Computed values

compound & space group & case & theory & remark & μ_Ni in the PAW sphere at defect charge state q = +2 [μB] & μ_Ni in the PAW sphere at defect charge state q = +1 [μB] & μ_Ni in the PAW sphere at defect charge state q = -1 [μB] \\
\hline
alpha-quartz GeO2 & P3121 & interstitial Ni & DFT (r2SCAN) & a lower state may be missing & 1.69 & 0.98 & 0.79 \\